Task: estimate the r²SCAN+rVV10 result for Ca2As2O7 (C2, #5).
Answer: bulk modulus 90 GPa

Q: What does r²SCAN give for La2Th2CN3 (R-3m)?
A: The bulk modulus is 148 GPa.

Task: estimate the GGA-PBEsol result for TaW2 (I4/mmm, #139).
Answer: bulk modulus 286 GPa

Q: What does r²SCAN+D4 give for CuScI4 (C2/m, #12)?
A: The bulk modulus is 17 GPa.